First-principles data

initially bare GaN(10-10), after replacing 2 N by 3 O at 3.0 places per nm² (surface area of 0.99 nm² per cell) was studied in r²SCAN+rVV10, where its shift of the vacuum level from the unmodified surface (against the potential deep in the slab) equals 1.43 eV.

Within RPBE//r²SCAN+rVV10, a Ge(100)-(2×1) slab with one H per dimer atom, after 1.6 HCl molecules per nm² are adsorbed (surface area of 1.28 nm² per cell) (remark: a rebuilt layer, which a real surface needn't reach; r2SCAN+rVV10 missed its lab check on level shifts) is found to have a shift of the vacuum level from the unmodified surface (against the potential deep in the slab) of 0.54 eV.